We ran LDA on AbC AcB-stacked antiparallel bilayer ZnBr2 of CdI2 type (site order: bottom to top, uppercase = anion) (remark: not checked against measurements) and found that its interlayer spacing d (between the facing atomic planes) is 3.149 Å, its electrostatic potential difference (vacuum above minus vacuum below) is 7.2 mV, its interlayer shear mode (SM) frequency for rigid layers is 13.7 cm^-1, its rigid-layer breathing mode frequency is 28.3 cm^-1 and its average electrostatic potential at the top-layer atoms relative to the bottom-layer atoms is 7.5 mV.